Simulation summary

crystal & space group & system & functional & remark & result \\
\hline
β-Si$_3$N$_4$(0001) with 6.0 NH$_2$/nm² and 6.0 NH/nm² & - & band of the N-H stretch of hydrogen-bonded NH bonded to two Si (one mode per cell) at the reacting site after the step Ru(dmbd)(CO)3 → Ru(dmbd)(CO)2* + CO (dmbd = 2,3-dimethylbutadiene), 1.5 nm² cell & rev-vdW-DF2 & such values missed their lab check in r2SCAN+rVV10; the product may have lower forms & harmonic wavenumber 3404 cm^-1 \\
amorphous InGaZnO$_4$ surface with 6.9 OH groups per nm² & - & band of the O-H stretch of OH bonded to Ga (the higher in wavenumber of 2 such; one mode per cell) at the reacting site after the step O-GaMe2* + H2O → O-GaMe(OH)* + CH4 (earlier: GaMe3 binds at O-H and loses Me as CH4), 1.2 nm² cell & rev-vdW-DF2 & such values missed their lab check in r2SCAN+rVV10; one small patch, and a learned potential made the glass; the product may have lower forms & harmonic wavenumber 3666 cm^-1 \\
clean 2×1-reconstructed Si(001) surface & - & band of the rock of SiH2 bonded to Cl and Ge (one mode per cell) at the reacting site after the step SiH3Cl(g) → SiH2Cl* + H* (at neighbouring atoms of two dimers in one row (bare Si and bare Ge)), 2.4 nm² cell & rev-vdW-DF2 & the product may have lower forms & harmonic wavenumber 455 cm^-1 \\
hydroxylated ($\bar{1}$11) surface of monoclinic HfO$_2$ with 2.3 terminal OH/nm² and 2.3 bridging OH/nm² & - & band of the antisymmetric Hf-O stretch of O bonded to four Hf (one mode per cell) at the reacting site before the step (O)2HfCl2* + H2O → (O)2HfCl(OH)* + HCl (earlier: HfCl4 binds at O-H and loses Cl as HCl, then the grafted group loses Cl as HCl to another O-H), 1.3 nm² cell & DFT-PBEsol & such values missed their lab check in r2SCAN+rVV10; less sure, as it couples to atoms that were held & harmonic wavenumber 550 cm^-1 \\
4H-SiC & - & pair made of a S-for-C substitution and Si on the C site (S$_\text{C}$–Si$_\text{C}$), 4H polytype, charge 0, C1 symmetry, local vibrational mode: the 3rd highest of 3, in a phonon gap & PBEsol at r2SCAN's lattice & its lab check passed, but had no case like this & harmonic wavenumber 635 cm^-1 \\
amorphous SiO$_2$ surface with 4.1 OH groups per nm² & - & band of the symmetric Si-C stretch of CH3 bonded to Si (mixed with the motion of the slab's own bonds; one mode per cell) at the reacting site after the step O-H* + SiMe3(OEt) → O-SiMe2(OEt)* + CH4, 1.5 nm² cell & rev-vdW-DF2 & such values missed their lab check in r2SCAN+rVV10; one small patch, and a learned potential made the glass; the product may have lower forms; less sure, as it couples to atoms that were held & harmonic wavenumber 712 cm^-1 \\
alpha-Al$_2$O$_3$ & R$\bar{3}$c, no. 167 & pair made of a C-for-Al substitution and an Al-site vacancy (C$_\text{Al}$–V$_\text{Al}$), charge +2, C1 but nearly C3 symmetry, local vibrational mode: the 2nd highest of 3 & RPBE at r2SCAN's lattice & its lab check passed, but had no case like this; the ground state's spin is unsure & harmonic wavenumber 1450 cm^-1 \\
CdTe & - & pair made of a Cd-site vacancy and an interstitial H atom (V$_\text{Cd}$–H$_\text{i}$), charge +1, Cs symmetry, local vibrational mode: the highest of 3 found about its light atoms, mainly a stretch of Te-H & DFT (r2SCAN) & - & harmonic wavenumber 2077 cm^-1; harmonic wavenumber for a supercell of 64 lattice sites with single-k-point sampling 2075 cm^-1; wavenumber ν̃ in the harmonic approximation for ²H on the defect's H site 1475 cm^-1 \\
Ru(0001), with a quarter layer of O in hcp hollows (2×2) & - & band of the rock of CH3 bonded to O (2 modes per cell) at the reacting site after the step MeOH → OMe* + H* (MeOH dissociates at a bond to H), 1.0 nm² cell & r2SCAN+rVV10 & such values missed their lab check in r2SCAN+rVV10; the product may have lower forms & intensity-weighted mean harmonic frequency 1150 cm^-1; harmonic vibrational frequency upon H-to-D isotopic substitution 897 cm^-1 \\
(110) face of zinc-blende ZnS covered with one H$_2$S per outermost zinc atom, with one in three molecules dissociated into SH and H & - & loss peak (mostly the S-H stretch of hydrogen-bonded SH2 bonded to Zn; the lower in wavenumber of 2 such) in the infrared difference spectrum (after less before, reacting groups only, field normal to the surface, 20 cm-1 line width) of the step S-H* + MoO2Cl2 → S-MoO2Cl* + HCl, 1.2 nm² cell & r2SCAN+rVV10 & the product may have lower forms & harmonic wavenumber 2177 cm^-1 \\
GaN & - & pair made of an As-for-N substitution and a B-for-Ga substitution (As$_\text{N}$–B$_\text{Ga}$), charge +2, C1 symmetry, local vibrational mode: the 6th highest of 8, in a phonon gap & DFT (r2SCAN) & its lab check passed, but had no case like this & harmonic wavenumber 422 cm^-1; mode wavenumber in the harmonic approximation (defect B as B-10 rather than B-11) 426 cm^-1 \\
bare molybdenum (110) substrate & - & band of the rock of CH3 bonded to Si (mixed with the rock of CH3 bonded to Mo and Si; the lower in wavenumber of 2 such; one mode per cell) at the reacting site after the step SiMe3(NMe2) → SiMe3* + NMe2*, 1.1 nm² cell & DFT-PBEsol & such values missed their lab check in r2SCAN+rVV10; the product may have lower forms & harmonic wavenumber 700 cm^-1 \\
AlN & - & C-for-Al substitution (C$_\text{Al}$), charge +2, Cs symmetry, local vibrational mode: the 2nd highest of 3 & HSE06 at r2SCAN's lattice & - & harmonic wavenumber 1133 cm^-1 \\
bare rhodium (111) substrate & - & band of the C-H stretch of CH3 bonded to two Rh (the higher in wavenumber of 2 such; one mode per cell) at the reacting site after the step OMe* → O* + CH3* (earlier: OMe is adsorbed alone), 1.0 nm² cell & rev-vdW-DF2 & such values missed their lab check in r2SCAN+rVV10; the product may have lower forms & harmonic wavenumber 2929 cm^-1 \\